Calculated properties

zincblende SiGe (F-43m), C dopant on a Si site complexed with a Ge-site vacancy (C_Si–V_Ge), chemically ordered alloy, total spin moment of 1 μ_B in the -1 charge state and 0 μ_B in the -2 charge state by r²SCAN (remark: the same atoms are lower as another defect; such values missed their lab check) -> emission linewidth at 0 K for hole capture by the -2 charge state 0.14 eV
Ir(111) with one fcc-bound O atom per four top-layer Ir atoms (2×2 periodicity), surface O atom (bonded to 3 Ir, and to Ge of the adsorbate; 0.1 Å above the adsorbate-free surface's top heavy atom) beside intact adsorbed GeCl4, coverage = 0.98/nm2 by PBEsol ΔSCF on r²SCAN+rVV10 geometries (remark: its lab check passed, but had no case like this; at best metastable, as a reacted form is lower) -> O 1s core-level binding energy (CLBE, Fermi-level reference, aligned to one measured peak) 530.95 eV
InGaZnO4 (P2/m), Li on Zn's site next to W on In's site, Ga and Zn ordered in rows, charge +1, spin 1/2, on the In site with 6 O at a mean 2.19 Å, about C1 symmetry by r²SCAN on HSE06 geometries (remark: sensitive to the k-mesh) -> spin population summed over all Ga atoms 0.01 electrons, spin population summed over all In atoms 0.04 electrons, spin population summed over all Li atoms 0.00 electrons, spin population summed over all O atoms 0.20 electrons, spin population summed over all W atoms 0.74 electrons, spin population summed over all Zn atoms 0.00 electrons
reaction Al(CH3)* → Al* + CH3* on Al-terminated Al3Ti(110) precovered with 5.7 Al(CH3) per nm², supercell area of 1.4 nm² by rev-vdW-DF2 (remark: this method missed its lab check on clean surfaces' barriers; the layer has a lower arrangement that the search missed; the barrier may be too high, as the path starts above the reactants' lowest state; the saddle has no imaginary mode on a rigid slab; the search may have missed a lower arrangement of the layer) -> activation energy (Ea) relative to the adsorbed reactant state 0.67 eV, coverage-induced shift of the transition-state energy from its clean-surface value, both relative to the gas phase -0.19 eV
bare GaAs(110), reaction PH2C(CH3)3(g) → PHC(CH3)3* + H* (dissociative adsorption; PHC(CH3)3 goes to the Ga atom and H to the As atom) at two bonded surface atoms (bare Ga and bare As), 1.35 nm² supercell by r²SCAN+rVV10 -> transition-state interatomic distance of the P–Ga bond made in the reaction 2.36 Å, transition-state interatomic distance of the H–As bond made in the reaction 1.70 Å, d(P–H) at the TS (bond cleaved) 1.90 Å, lower bound on the magnitude of the imaginary frequency at the transition state 726 cm-1
hydroxylated α-Al2O3(1-102), with 4.1 terminal OH and 4.1 bridging OH per nm², ordered monolayer of the aminosilane C14H16F17NSi (O-H* + R-SiMe2(NMe2) → O-SiMe2R* + HNMe2, R = 1H,1H,2H,2H-perfluorodecyl), 2.74 molecules per nm², 2 per cell by r²SCAN+rVV10 on rev-vdW-DF2 geometries (remark: not checked against measurements) -> per-molecule reaction energy ΔEr (from the uncoated surface and gaseous reactant, ΔEr < 0 favorable) -1.67 eV
4H-polytype SiC(0001) with every topmost Si atom bearing one OH, ordered monolayer of the aminosilane C16H34F3NSi (O-H* + R-SiMe2(NMe2) → O-SiMe2R* + HNMe2, R = 12,12,12-trifluorododecyl), coverage 3.05 molecules nm⁻², 1 per surface cell by BEEF-vdW on rev-vdW-DF2 geometries (remark: this kind of calculation missed its lab check; on the hexagonally stacked one of this polytype's two terraces; such changes were mostly too negative; the uncoated slab has two close forms, which differ in work function; the reference surface relaxed to a lower form) -> ΔΦ (vacuum level shift, no band bending) 1.15 eV
ZrO2, o-phase, Pbca, antipolar, pinned to the (011) surface mesh of the polar phase at +2% biaxial strain, own lowest-energy film orientation by r²SCAN+rVV10 -> mean qB(Zr) 2.69 e, mean qB(O) -1.35 e
monoclinic HfO2(010) between Mo(110) electrodes with 5.6 more O per nm², N on O's site (1.7 Å into the monoclinic HfO2(010) from the electrode's outer plane; nearest its centre are N at 0.0 Å, Mo at 1.9 Å and Hf at 2.1 Å) in a stack by PBEsol on r²SCAN geometries (remark: atoms' shifts narrowly missed their lab check; one small model of the interface) -> initial-state contribution to the defect-induced O 1s binding-energy shift ΔEB of an individual atom 2.9 Å from the defect center (algebraically lower of 2 distinct shifts at that distance) -0.07 eV, defect-induced initial-state O 1s binding-energy shift for one atom 2.9 Å from the defect center (higher-valued of 2 site types at that distance) -0.01 eV, defect-induced Mo 3d BE shift in the initial-state approximation (one atom, 3.2 Å from the defect center) -0.05 eV, defect-induced Mo 3d BE shift in the initial-state approximation (one atom, 3.3 Å from the defect center) 0.03 eV, defect-induced initial-state O 1s binding-energy shift averaged over 2 atoms 3.4 Å from the defect center -0.01 eV, defect-induced Mo 3d BE shift in the initial-state approximation (one atom, 3.5 Å from the defect center) -0.01 eV
wurtzite aluminum nitride, Li dopant on an Al site complexed with the H interstitial (Li_Al–H_i), charge 0, spin 1/2, about Cs symmetry, nucleus: N with 3 Al at 1.82 to 1.85 Å and 1 Li at 1.89 Å, 3.41 Å from the atom with the most spin, mean of 2 alike by PBEsol on HSE06 geometries -> ¹⁴N isotropic hyperfine coupling constant 1.81 MHz, axial part b of the ¹⁴N hyperfine interaction (A∥ = a_iso + 2b) 3.52 MHz, ¹⁴N quadrupole coupling constant e²qQ/h -0.53 MHz, site spin magnetisation (Voronoi-cell integration) 0.072 electrons
antipolar o-HfO2 (211) film (Pbca, freestanding, 5 cation layers thick), each surface loses 4 O per 89 Å² cell and gains 2 F per O lost, hkl referred to a 10.0 × 5.2 × 5.0 Å cell by r²SCAN on r²SCAN+rVV10 geometries (remark: not checked against measurements) -> E_surf (mean of both faces, relative to the crystal and free HF and H2O at 0 K) -0.2 J/m², E_form referenced to monoclinic P21/c bulk and free molecular HF and H2O at 0 K -8.9 meV per cation, relative energy of the parent bulk polymorph, referenced to bulk monoclinic P21/c 44.1 meV per cation, formation energy of the F-substituted slab from the clean slab and HF with loss of H2O, per O replaced by 2 F (negative if favourable) -2.187 eV, magnitude of the vacuum-level offset between the two faces 0.00 eV
interstitial H in amorphous In-W oxide (In:W = 5:1), 165-atom sample no. 6 by r²SCAN (remark: a learned potential made the glass; the activation energy is too high, to judge by measurements on In-Ga-Zn oxides) -> long-range Em from the lowest-energy site in the +1 charge state 1.44 eV
the reaction SiH2Cl2* → SiHCl2* + H* on Ni/Si-terminated NiSi(111) precovered with 8.6 CO per nm², 1.16 nm² cell by harmonic transition-state theory on r²SCAN+rVV10//rev-vdW-DF2 (remark: the same calculation in rev-vdW-DF2 missed its lab check on clean surfaces' barriers; the barrier may be too high, as the path starts above the reactants' lowest state) -> log10 of the unblocked reaction probability per gas-surface encounter at 300 °C (no blocking by the layer) -13.4
Mg diffusion along the Σ9 (114)[1-10] symmetric tilt grain boundary in bcc Mo by PBEsol (remark: the same calculation in r2SCAN missed its lab check; may depend on the cell's width) -> Arrhenius activation energy for diffusion along [1-10], including any point-defect formation term 2.97 eV, change in diffusion activation energy from bulk to boundary (direction of lowest activation energy) -1.17 eV, Qgb − Qv + E_seg (minimum over directions, E_seg < 0 for segregation) -2.24 eV
near-interface V_Ga at Al2O3/Ga-terminated GaAs(001), distance into GaAs from interface 1 of 0.1 Å, interface 1 being the upper (001) face of GaAs with cation termination, against Al2O3, neighbours 2 As + 3 O by HSE06 (remark: one site in one model; a metastable level; includes a wider rearrangement of the stack; not converged with the cell's size; this method missed its lab check) -> ε(0/-1) − E_VBM, GaAs 0.02 eV, CTL (0/-1) depth below the GaAs CBM 1.23 eV, E(0/-1) − EV, with EV of amorphous Al2O3 2.78 eV, energy from the 0/-1 transition level up to the amorphous Al2O3 CBM 2.66 eV, ε(-1/-2) − E_VBM, GaAs 0.87 eV, CTL (-1/-2) depth below the GaAs CBM 0.38 eV
bare GaN(10-10), reaction MeOH → OMe* + H* (dissociative adsorption), 0.99 nm² cell by r²SCAN+rVV10 (remark: not checked against measurements) -> E_ads before reaction (negative = bound) -1.23 eV, energy of reaction, from isolated reactants to product -2.16 eV, E(product, best site found) − E(separated reactants) -2.45 eV
amorphous gallium-zinc oxide (2:1 Ga:Zn), Ga atom (neighbours O at 1.79, 1.90, 1.90 and 1.94 Å; nearest metal Ga at 3.09 Å; 4.75 Å from the defect) at an O vacancy (charge +1; the missing O was bonded to 2 Ga and 1 Zn; nearest metals Ga at 1.7 Å, Ga at 1.7 Å, Zn at 2.1 Å, Zn at 3.6 Å and Zn at 3.8 Å) by HSE06 on r²SCAN geometries (remark: not checked against measurements; a learned potential made the glass; this method's Ga and In couplings were 30 to 70% too small in two measured radicals; the isotropic part lacks core polarization; this form is never the stable one in HSE06) -> isotropic hyperfine coupling a_iso of gallium-69 22.8 MHz, ⁶⁹Ga hyperfine tensor eigenvalue closest to zero 21.4 MHz, principal ⁶⁹Ga HFCC (middle in magnitude) 21.6 MHz, principal value of A(⁶⁹Ga) with the largest magnitude 25.3 MHz
zero-bias MIM junction of FE Hf0.5Zr0.5O2(111) (Pca2_1) with Ru(0001) on both sides, 6 cation planes thick, ordered alloy, hcp Ru strained to fit the film, abrupt single-domain model, polarization counted from cubic fluorite, with Al in place of the metal of the electrode's first plane at its top interface, polarized toward the top interface, at the interface that the polarization points away from by r²SCAN+rVV10 (remark: not checked against measurements) -> 2D density of Hf(film)···Ru(electrode) close contacts 15.5 per nm², length of the shortest contact between hafnium in the film and ruthenium in the electrode 2.98 Å, average Hf(film)–Ru(electrode) contact distance 3.42 Å
MgO (Fm-3m), Zr on Mg's site, net spin 1 μB at charge +1 and 2 μB at charge 0 by HSE06 (remark: from an extrapolated curve; such values missed their lab check) -> E_rel (q = 0, from the q = +1 geometry) 1.25 eV, S (q = 0, from the q = +1 geometry) 16
diamond cubic Si (Fd-3m), Sb on Si's site next to a vacancy of Si, in its lowest form at each charge by r²SCAN (remark: the spin is unsure) -> lowest principal value of the defect elastic dipole, q = +1, Fermi energy at the valence-band maximum (expansion positive) -10.1 eV, intermediate principal value of the elastic dipole tensor (positive = expansive) for charge state +1, Fermi level at the VBM -4.2 eV, maximum eigenvalue of the elastic dipole tensor Pij for q = +1 and EF = E_VBM (positive = expansive) 6.7 eV
the reaction Si3H8* → SiH3SiHSiH3* + H* on Si-terminated C54-TiSi2(111) precovered with 5.9 I per nm², 1.36 nm² cell by r²SCAN+rVV10//rev-vdW-DF2 (remark: the same calculation in rev-vdW-DF2 missed its lab check on clean surfaces' barriers; the surface itself rearranges; the layer rearranges into a higher form than its reference, and a lower one may exist; the layer has a lower arrangement that the search missed) -> transition-state energy relative to the separately adsorbed products 1.13 eV
O vacancy near the interface of HfO2/SiO2 on Si(001) (model 2), 0.5 Å into the amorphous SiO2 from interface 1, the upper (001) face of Si against SiO2, total charge 0, reaction: Si-Si + H2O → Si-OH + H-Si by HISS + transition-state theory with a kT/h prefactor (remark: one path at one site in one model; the bonds that change differ from those named; not checked against measurements) -> decadic logarithm of the forward rate constant in 1/s, corrected for zero-point energy, at 125 °C -19.7, decadic logarithm of the forward rate constant in 1/s, corrected for zero-point energy, at 400 °C -6.1, log10(k_rev/s⁻¹) with zero-point energy correction at 125 °C -19.9, log10(k_rev/s⁻¹) with zero-point energy correction at 400 °C -6.2
gas-phase dissociative electron attachment e⁻ + VCp(OH) → V(OH)⁻ + Cp by ωB97M-V//ωB97X-D3(BJ) (remark: not checked against measurements) -> thermochemical threshold at 0 K 3.83 eV
rearranged form of fluorinated wurtzite ZnO(10-10), with F, recoil ejection of O from the surface, PKA: O with 3 O–Zn bonds to the surface, depth from topmost atom: 1.73 Å, E_PKA = 7.284 eV, direction: outward normal, cell: 1.34 nm², temperature: 0 K, one trajectory by r²SCAN molecular dynamics -> potential energy change ΔV at 5.88 fs along the trajectory 1.06 eV, potential energy change ΔV at 12.64 fs along the trajectory 3.33 eV, potential energy change ΔV at 20.09 fs along the trajectory 5.12 eV, potential energy change ΔV at 32.65 fs along the trajectory 5.94 eV, potential energy change ΔV at 49 fs along the trajectory 6.31 eV, potential energy change ΔV at 70 fs along the trajectory 6.49 eV
post-reaction complex for the gas-phase ligand metathesis GeCl2(CH3)2 + Al(CH3)3 → GeCl(CH3)3 + Al(CH3)2Cl, singlet state by ωB97X-D3(BJ) -> distance between the Ge and Cl atoms whose bond is broken in the reaction 3.77 Å, Ge-Cl Mayer bond order (bond broken by the reaction) 0.03, distance between the Al and C atoms whose bond is broken in the reaction 3.94 Å, Al-C Mayer bond order (bond broken by the reaction) 0.00, separation of the germanium and carbon atoms between which the reaction forms a bond 1.93 Å, Mayer bond order for the germanium–carbon bond established in the course of the reaction 1.10
Ru (#194), defect pair of interstitial oxygen and off-center fluorine substituting for ruthenium, pair at 3.36 Å in a cell of 96 lattice sites, no bridging host atoms, 3 Ru in the first shell of F, 4 in that of O by r²SCAN -> relaxation volume difference ΔΩ_rel (pair minus sum of isolated defects) 0.2 Å^3, maximum host-atom displacement 0.32 Å, partial charge on fluorine from Bader analysis -0.69 e, shortest fluorine-ruthenium distance 2.18 Å, F off-site displacement 0.68 Å, partial charge on oxygen from Bader analysis -0.97 e
an O vacancy with added N near the interface of amorphous Al2O3 on amorphous InGaZnO4, 2.4 Å into the amorphous InGaZnO4 from interface 1 by r²SCAN (remark: one site in one model; a nearby site is lower; a lower state of another sort isn't counted; a lower structure may be missing; includes a wider rearrangement of the stack; not checked against measurements) -> nitrogen binding energy (positive when bound, relative to the free atom) for EF at the top of the valence band of amorphous InGaZnO4 7.14 eV, nitrogen binding energy (positive when bound, relative to the free atom) for a midgap Fermi level in amorphous InGaZnO4 4.88 eV
reaction AlH2(hfac)* → AlH(hfac)* + H* on Cu(111), hfac: hexafluoroacetylacetonate by harmonic transition-state theory on rev-vdW-DF2 (remark: this method missed its lab check on barriers; a bond is so stretched that an adsorbate may be little more than its pieces; the saddle is mainly another motion than the bond's breaking) -> log₁₀ of the forward rate constant kf (s⁻¹) at 200 °C 12.8, log₁₀ of the forward rate constant kf (s⁻¹) at 300 °C 12.9, log₁₀ of the forward rate constant kf (s⁻¹) at 400 °C 12.9
interstitial H near the SiO2/Si0.75Ge0.25(110) interface, with the Si0.75Ge0.25 strained to Si, z = 4.3 Å into a-SiO2 (z = 0 at interface 1), nearest bonded atoms 1 Si at q = +1 and 1 Si at q = -1 by r²SCAN (remark: one site in one model; its rebonding leaves an atom further out short of a bond; the same calculation in HSE06 missed its lab check) -> ε(+1/-1) − E_VBM, Si0.75Ge0.25 0.21 eV
ZnO in the flat-layer P6_3/mmc-type hexagonal structure (planarity imposed), with Na on 16.7% and Ga on 16.7% of cation sites, σ = 0, single SQS configuration, Zn32Na8Ga8O48 by HSE06 on r²SCAN+rVV10 geometries (remark: not checked against measurements) -> ΔE relative to wurtzite 89.8 meV per formula unit
gaseous NbF5(NHMe2), name: (dimethylamine)pentafluoroniobium by G0W0@ωB97X-D3(BJ)//ωB97X-D3(BJ) (remark: not checked against measurements) -> electron binding energy of occupied level 7, numbered downward from the highest with degenerate levels taken together 15.1 eV, electron binding energy of occupied level 8, numbered downward from the highest with degenerate levels taken together 15.3 eV, electron binding energy of occupied level 9, numbered downward from the highest with degenerate levels taken together 16.0 eV, electron binding energy of occupied level 10, numbered downward from the highest with degenerate levels taken together 16.1 eV, electron binding energy of occupied level 11, numbered downward from the highest with degenerate levels taken together 16.3 eV, electron binding energy of occupied level 12, numbered downward from the highest with degenerate levels taken together 16.7 eV
2H-tungsten diselenide, Re dopant on a W site (Re_W), spin-polarized, total moment 1 μB at charge state 0 and 0 μB at charge state -1 by r²SCAN (remark: one charge would lose its carrier to a band; such barriers missed their lab check, and real ones can be far lower) -> classical thermal barrier for electron capture from the 1D configuration-coordinate model, starting charge state 0 0.09 eV